{"formula": "Ta4BeGa", "sg": "P4/mcc", "xc": "DFT (r2SCAN)", "formation energy [eV per atom]": -0.29}